According to HSE06, La2AsSe (P4/mmm) has a volume of 28.7 Å³ per atom.

According to PET-OMAD-S (machine-learned potential), SnMgTe2 (R-3m) (at 0.5 gigapascals) has a volume of 28.1 Å³ per atom.

According to LDA, Ir3Ge (I4/mcm) has a volume of 14.1 Å³ per atom.

At the SevenNet-l3i5 (machine-learned potential) level, BeTe (P42/mnm) (-2% [110] uniaxial strain) shows a volume of 23.8 Å³ per atom.

At the PBEsol level, CaZnGe (F-43m) shows a volume of 21.1 Å³ per atom.

At the HISS level, Mo3Co (Immm) (+1% [001] uniaxial strain) shows a volume of 14.7 Å³ per atom.

At the vdW-DF3-opt1 level, Ag2MgGeS4 (I-42m) shows a volume of 22.1 Å³ per atom.

At the PET-OMat-S (machine-learned potential) level, Fe2NiSi (F-43m) shows a volume of 11.2 Å³ per atom.

According to SevenNet-0 (machine-learned potential), K4H2ClBr (P2/m) (at 2 gigapascals) has a volume of 26.2 Å³ per atom.

At the PBEsol level, In2CdSiN4 (I-42m) (at 5 gigapascals) shows a volume of 13.1 Å³ per atom.

At the PET-OMat-S (machine-learned potential) level, Ag2Ta (Cmcm) shows a volume of 17.6 Å³ per atom.

At the r²SCAN level, Li2NaZnF6 (Fm-3m) shows a volume of 12.9 Å³ per atom.

According to r²SCAN, MgCa2Se3 (Cc) has a volume of 32.0 Å³ per atom.

At the PBEsol level, LuCsSeTe (R3m) shows a volume of 33.1 Å³ per atom.

At the PBEsol level, Sn2CaS3 (P-3m1) shows a volume of 23.7 Å³ per atom.

At the PBEsol level, Be4Se3O (P-43m) (-1% uniaxial strain along [110]) shows a volume of 13.9 Å³ per atom.